Computed values

PtRuGeSi (No. 6) by BLYP => volume 16 Å3/atom
Sc₂GeSe₄ (No. 1), ordered, space group P1, 50% unlike pairs by PET-OMat-S (machine-learned potential) => volume 25 Å3/atom
Sc4Zr2Al2SiC (I4/mmm) by PET-OMat-S (machine-learned potential) => volume 21 Å3/atom
CH₄N₂O (No. 62) by HSE06+D3 (remark: doubtful: two programs disagree under rVV10) => volume 8 Å3/atom
Sc₄SeS₂ (No. 166) by SevenNet-0 (machine-learned potential) => volume 21 Å3/atom
SrCd₅ (No. 216) by PET-OMat-S (machine-learned potential) => volume 26 Å3/atom
Ti₄PtS₁₀ (No. 12), under biaxial strain of +2% in the (001) plane by r²SCAN+rVV10 => volume 20 Å3/atom
Sc5AgSe8 (I-4) by PET-MAD-S 1.6 (machine-learned potential) => volume 24 Å3/atom
Sc₃Y₂Ga₂N₇ (No. 160) by r2SCAN => volume 12 Å3/atom
V₂CrFe (No. 225) by MACE-MPA-0 (machine-learned potential) => volume 12 Å3/atom
Ti₂TaMoRh₂ (No. 99) by r2SCAN => volume 16 Å3/atom
Mg₂Cd₂S₃Se (No. 5) by HSE06 => volume 25 Å3/atom
Fe₃NiSi₄ (No. 146) by PBEsol => volume 11 Å3/atom
U₂Pd₂Sn (No. 127) by r2SCAN (remark: doubtful: the cell isn't fully relaxed) => volume 23 Å3/atom
AuRhGeS₄ (No. 74), under biaxial strain of -2.25% in the (100) plane by PET-OMat-S (machine-learned potential) => volume 19 Å3/atom
Mn₅FeC₂ (No. 31) by PBEsol => volume 9 Å3/atom
CSi5 (R32) by Tersoff (force field) => volume 16 Å3/atom
Cu₃TaS₃Te (No. 160), +1% [1-100] uniaxial strain by PBEsol => volume 21 Å3/atom
H₃Se₂ (No. 1) by PET-OMAD-S+D3(BJ) (machine-learned potential) => volume 14 Å3/atom
BaSr₃Cd₄Bi₄S₂ (No. 38), pressurized to 6 GPa by r2SCAN => volume 29 Å3/atom
Ba₂CdSeO₆ (No. 225) by r2SCAN => volume 14 Å3/atom
Cs₂La₂TeSe₃ (No. 156) by r2SCAN => volume 38 Å3/atom
Ag₃BiO₄ (No. 215) by r2SCAN => volume 17 Å3/atom
Al₅P₄Sb (No. 160), +1.5% [0001] uniaxial strain by r2SCAN => volume 22 Å3/atom
Ti₂WFe₃ (No. 123) by BEEF-vdW => volume 13 Å3/atom
chalcopyrite CdSnAs2 (I-42d), +1.5% biaxial strain in the (001) plane by sX-LDA => volume 28 Å3/atom
In₃Ga₄SbAs₆ (No. 8) by GFN1-xTB (tight binding) => volume 25 Å3/atom
Cd₅S₄Se (No. 87), +1% [001] uniaxial strain by PBEsol => volume 20 Å3/atom
Ni₇AuIn₄ (No. 187) by r2SCAN => volume 15 Å3/atom
WMoRuCu (No. 25), pressurized to 10 GPa by PBEsol => volume 14 Å3/atom
Pb₂STe (No. 123) by r2SCAN => volume 31 Å3/atom
Nb₂MnFeIr₂Al₂ (No. 115) by HSE06 (remark: doubtful: the cell isn't fully relaxed) => volume 14 Å3/atom